DFT results

compound  space group  system  method  remark  surface energy [J/m²]
ThRuC2  No. 76  (111) face  r²SCAN  -  1.51
Be3Hg2Si5As10  No. 82  (121) face  r2SCAN+rVV10  may be polar  1.01